Ti2Ir2GaAl (P-6m2) was studied in r2SCAN, where its magnetic moment equals 0.00 μB/atom.

ClCsFe3K2O14P4 (No. 2) was studied in r2SCAN+U, where its magnetic moment equals 0.00 μB/atom.

Cu3LaO7Sr2 (No. 47) was studied in r2SCAN, where its magnetic moment equals 0.00 μB/atom.

Within r2SCAN, N4NpPaZr2 (No. 10) is found to have a magnetic moment of 0.00 μB/atom.

Within r2SCAN, FePd3 (No. 194) is found to have a magnetic moment of 1.07 μB/atom. Measurements on FePd3 (Cu3Au type, Pm-3m) find a saturation moment per atom of 1.09 μB (0 K, ordered state).

Li2PaRuO6 (R-3) was studied in r2SCAN, where its magnetic moment equals 0.00 μB/atom.

Cu2O6PbTe (No. 1) was studied in r2SCAN, where its magnetic moment equals 0.00 μB/atom.

La3PtSn3 (C2/m) was studied in r2SCAN, where its magnetic moment equals 0.11 μB/atom.

Within r2SCAN, Co3Y4 (No. 166) is found to have a magnetic moment of 0.00 μB/atom. Measurements on Co3Y4 (phase not stated) find a saturation moment per atom of 0.013 μB (4.2 K, crystalline compound).

Within r2SCAN, CoGa4Rh2Sc (No. 166) is found to have a magnetic moment of 0.00 μB/atom.

Co2Ir9Ru (No. 123) was studied in r2SCAN, where its magnetic moment equals 0.00 μB/atom.

Within r2SCAN+rVV10, Y5Sb3 (Pnma) is found to have a magnetic moment of 0.09 μB/atom.

Within r2SCAN, AuIn3Ti12 (No. 123) is found to have a magnetic moment of 1.09 μB/atom.

MnNb2O9Ra3 (No. 164) was studied in r2SCAN+U, where its magnetic moment equals 0.00 μB/atom.

AmCl3·6H2O (No. 13) was studied in r2SCAN+rVV10, where its magnetic moment equals 0.27 μB/atom.

TiNbO4 (Cm) was studied in r2SCAN+U, where its magnetic moment equals 0.00 μB/atom.